Computed values

1. Sc3In2AlN6 (space group P-3m1): DFT-r2SCAN lowest optical phonon at the zone centre (negative if imaginary) 77.99 cm⁻¹, mean lattice thermal conductivity at 300 K 7.896 W/(m K), lattice thermal conductivity across the c axis at 300 K 8.841 W/(m K), lattice thermal conductivity along the c axis at 300 K 6.007 W/(m K), mean lattice thermal conductivity at 300 K with a single isotope of each element 7.902 W/(m K)
2. monoclinic ZnWSe₄ (space group C2/c), at p = 1.5 GPa: DFT (LDA) density of states within about 0.4 eV of the Fermi level 0.334 states/eV per atom